First-principles data

1. amorphous InGaZnO4 of low density (5.53 g/cm³), In atom (with a share of the trapped electrons; neighbours O at 2.13, 2.25, 2.29 and 2.64 Å; nearest metal In at 2.85 Å; 1.93 Å from the defect) at an O vacancy holding one H (charge -1; as H on metal; the missing O was bonded to 2 In and 1 Ga; nearest metals In at 1.9 Å, Ga at 1.9 Å, In at 2.1 Å, Zn at 3.9 Å and Zn at 3.9 Å): LAK on r²SCAN geometries (remark: such values missed their lab check, which had only other elements; a learned potential made the glass; metals trap two of the electrons, and in HSE06 such forms are almost never as stable as charge +1) quadrupole coupling C_Q of ¹¹⁵In 335 MHz, field-gradient asymmetry η 0.76